| compound | space group | case | method | remark | result |
|---|---|---|---|---|---|
| intermetallic Ca2InGa3Al4 | P-4m2, No. 115 | neutral V_Ga (4-fold site), pure-element reservoirs, 40-atom supercell | r2SCAN+D3(BJ) | - | formation energy E_f 0.79 eV |
| intermetallic YZr2Pd9 | P4/mmm, No. 123 | - | MS-PBEl | - | average DOS within approximately ±0.4 eV of the Fermi level 0.192 states/eV per atom |
| Ga8PAs4Sb3 | Cm | neutral Ga vacancy (site 5 of 8), 32-atom cell | r2SCAN+D3(BJ) | doubtful | cell spin magnetic moment 0.119 μB; largest on-site spin moment 0.014 μB |
| Ga2Sc3InN6 | P1 | - | r²SCAN | - | direction-averaged hole mass mh (harmonic mean) 3.342 m₀; mixing energy relative to GaIn2N3 and GaSc2N3 in the Imm2 structure -3.041 meV atom⁻¹ |
| CoGa2 | P21/m | Cd substituting for Ga (11-fold site), 1 in 24 | GGA-PBEsol | - | ΔE_sub 0.88 eV |
| gallium aluminum arsenide (Ga3Al2As5) | I-4m2, No. 119 | (100) surface, 4.0 Å thin film | GGA-PBEsol | - | IP 5.41 eV |
| lanthanum rhodium silicide (LaRhSi2) | Cmcm, No. 63 | (001) surface, 6.3 Å thin film | SOGGA | - | average DOS within approximately ±0.2 eV of the Fermi level 0.568 states/eV per atom |
| Nb3MoAl4 | I4mm | - | r²SCAN | - | formation energy from the elements -0.20 eV atom⁻¹ |
| C6 Hf1 Mo2 Ta4 Zr1 | Pm, No. 6 | - | GGA-PBEsol | - | atomic volume 12.2 A^3/atom |
| Sc2RuNi | P4/mmm | - | r²SCAN | - | average DOS within approximately ±0.4 eV of the Fermi level 0.404 states/eV per atom |
| niobium tungsten germanide (NbWGe4) | C2/m, No. 12 | (110) surface, 9.3 Å thin film | LDA | - | workfunction 4.89 eV |
| francium sodium silver sulfide (Fr4NaAg3S4) | C2/m, No. 12 | - | TASK | - | electron band mass 0.64 m₀ |
| barium titanium oxide (BaTi4O6) | P4/mmm, No. 123 | neutral V_Ti (5-fold site), pure-element reservoirs, 33-atom supercell | r²SCAN | - | formation energy E_f 3.73 eV |
| S3 Se1 Ta1 W1 | Cm, No. 8 | - | rMS-RPBEl | - | average DOS within approximately ±0.2 eV of the Fermi level 0.460 states/eV per atom |
| (11-20)-oriented Al1 Cd1 Sb1 Se1 surface | R3m, No. 160 | 10.8 Å thin film | r²SCAN | - | IP 5.41 eV |
| NiAs-type aluminum phosphide | P63/mmc, No. 194 | neutral H_i, P-rich limit, 48-atom supercell | LDA | doubtful: it includes the strain energy of another functional's geometry | formation energy E_f 0.55 eV |